Simulation summary

surface of amorphous HfO2, initially bare, where 2.5 O per nm² are each replaced by 2 Br, recoil ejection of HfBr from the surface, HfBr (bridging ligands included) given a 20.29 eV kick normal to and out of the surface, 3 Hf-O, 3 Hf-Br and 1 Br-Hf bonds to the surface, Hf lying 1.62 Å below the top atom, 1.19 nm² lateral cell, 0 K, one MD run, desorbing fragment = kicked atoms with retained ligands, minus any that broke loose
functional: r2SCAN molecular dynamics
remark: a learned potential made the glass
sphere-projected magnetic moment of the leaving fragment at 132.77 fs: 0.00 Bohr magnetons
sphere-projected magnetic moment of the leaving fragment at 168.73 fs: 0.00 Bohr magnetons
sphere-projected magnetic moment of the leaving fragment at 207.73 fs: 0.00 Bohr magnetons
sphere-projected magnetic moment of the leaving fragment at 249.72 fs: 0.00 Bohr magnetons

rearranged form of amorphous Si3N4 with NH2 and NH, then modified (added HF: 6.9 per nm²), recoil ejection of SiF2 from the surface, kick along the outward normal to the group SiF2 as a whole, which has 2 Si-N bonds to the surface and whose Si lies 3.41 Å below the highest atom, 1.16 nm² cell at 0 K, one trajectory after a recoil of 14.59 eV, the departing fragment being the kicked atoms with any ligands that hung on them, less any that have broken away
functional: r2SCAN molecular dynamics
remark: a learned potential made the glass
sphere-projected magnetic moment of the leaving fragment at 8.26 fs: 0.00 Bohr magnetons
sphere-projected magnetic moment of the leaving fragment at 17.06 fs: 0.00 Bohr magnetons
sphere-projected magnetic moment of the leaving fragment at 29.06 fs: 0.00 Bohr magnetons
sphere-projected magnetic moment of the leaving fragment at 47.06 fs: 0.00 Bohr magnetons
sphere-projected magnetic moment of the leaving fragment at 79.44 fs: 0.46 Bohr magnetons
sphere-projected magnetic moment of the leaving fragment at 120.56 fs: 0.45 Bohr magnetons

fluorine-modified wurtzite ZnO(10-10) (formerly bare, O substituted by 2 F, 0.7 per nm²), recoil ejection of Zn from the surface, kick along the outward normal to the Zn atom, which has 2 Zn-O and 2 Zn-F bonds to the surface and lies 1.36 Å below the highest atom, 1.34 nm² cell at 0 K, one trajectory after a recoil of 9.324 eV, the departing fragment being the kicked atoms with any ligands that hung on them, less any that have broken away
functional: r2SCAN molecular dynamics
sphere-projected magnetic moment of the leaving fragment at 10.09 fs: 0.00 Bohr magnetons
sphere-projected magnetic moment of the leaving fragment at 22.37 fs: 0.00 Bohr magnetons
sphere-projected magnetic moment of the leaving fragment at 37.25 fs: 0.00 Bohr magnetons
sphere-projected magnetic moment of the leaving fragment at 54.99 fs: 0.28 Bohr magnetons
sphere-projected magnetic moment of the leaving fragment at 72.99 fs: 0.36 Bohr magnetons
sphere-projected magnetic moment of the leaving fragment at 96.99 fs: 0.35 Bohr magnetons

initially adsorbate-free Al(111) slab with Cl added at an areal density of 4.8 nm⁻², recoil ejection of AlCl from the surface, kick along the outward normal to the group fragment of 1 Al and 1 Cl as a whole with ligands that it shared with its neighbours, which has 9 Al-Al and 1 Cl-Al bonds to the surface and whose Al lies 5.60 Å below the highest atom, 0.83 nm² cell at 0 K, one trajectory after a recoil of 5.005 eV, the departing fragment being the kicked atoms with any ligands that hung on them, less any that have broken away
functional: r2SCAN molecular dynamics
sphere-projected magnetic moment of the leaving fragment at 14.52 fs: 0.00 Bohr magnetons
sphere-projected magnetic moment of the leaving fragment at 29.34 fs: 0.00 Bohr magnetons
sphere-projected magnetic moment of the leaving fragment at 45.73 fs: 0.00 Bohr magnetons
sphere-projected magnetic moment of the leaving fragment at 70.41 fs: 0.00 Bohr magnetons
sphere-projected magnetic moment of the leaving fragment at 107.65 fs: 0.00 Bohr magnetons
sphere-projected magnetic moment of the leaving fragment at 205.04 fs: 0.00 Bohr magnetons

a-SiO2 with F (reconstructed), recoil ejection of SiF from the surface, single trajectory, 23.14 eV kick to the whole SiF group along the outward normal (3 Si-O surface bonds, Si 1.22 Å below the topmost atom), 1.45 nm² cell at 0 K, fragment taken as the kicked atoms with the ligands they carried, less any lost on the way
functional: r2SCAN molecular dynamics
remark: a learned potential made the glass
sphere-projected magnetic moment of the leaving fragment at 5.57 fs: 0.00 Bohr magnetons
sphere-projected magnetic moment of the leaving fragment at 11.29 fs: 0.00 Bohr magnetons
sphere-projected magnetic moment of the leaving fragment at 18.46 fs: 0.25 Bohr magnetons
sphere-projected magnetic moment of the leaving fragment at 26.48 fs: 0.45 Bohr magnetons
sphere-projected magnetic moment of the leaving fragment at 37.3 fs: 0.53 Bohr magnetons
sphere-projected magnetic moment of the leaving fragment at 50.9 fs: 0.54 Bohr magnetons